DFT results

- InGaZnO4 (amorphous, low density, 5.24 g/cm³), O atom (bonded to 2 Ga and 2 Zn; 3.34 Å from the defect) at an O vacancy (charge +2; the missing O was bonded to 2 Ga and 1 Zn; nearest metals Ga at 1.8 Å, Ga at 2.0 Å, Zn at 2.3 Å, Zn at 3.0 Å and Zn at 3.7 Å): r2SCAN (remark: such values missed their lab check; a learned potential made the glass; includes a lasting rearrangement of the glass) quadrupole coupling C_Q of ¹⁷O 3.74 MHz, field-gradient asymmetry η 0.27